Task: estimate the transition-state theory on r2SCAN+rVV10 result for the etch step (*O)SiCl3 + Cl2(g) → *OCl + SiCl4(g) (Cl2 breaking the last Si-O back bond; once the site has reacted with 2 HCl) on hydroxylated (101) face of α-cristobalite (SiO2) bearing 4.9 Q³ silanols per nm² (1.63 nm² surface cell) (remark: this method missed its lab check on barriers; a lower path may exist).
Answer: log10 of the elementary-step rate per free surface site in s⁻¹ from the gas at p = 1 Torr and T = 25 °C -40.4, log10 of the elementary-step rate per free surface site in s⁻¹ from the gas at p = 1 Torr and T = 250 °C -22.3, log10 of the elementary-step rate per free surface site in s⁻¹ from the gas at p = 1 Torr and T = 600 °C -12.5, log10 k (k in s⁻¹, reaction from the adsorbed state, 25 °C) -35.6, log10 k (k in s⁻¹, reaction from the adsorbed state, 250 °C) -15.6 and log10 k (k in s⁻¹, reaction from the adsorbed state, 600 °C) -4.9

Q: What does PBEsol on r2SCAN geometries give for the recoil ejection of H2O from the surface of rearranged form of bare monoclinic HfO2(001), then modified (added HCl: 11.4 per nm²) (surface-normal impulse toward the vacuum on all of H2O, linked to the slab by 1 O–Hf bond, its O located 2.31 Å below the uppermost atom, 1.06 nm² cell at 0 K) (remark: not checked against measurements)?
A: The E_removal (neutral H2O to infinite separation, unrelaxed) is 1.79 eV.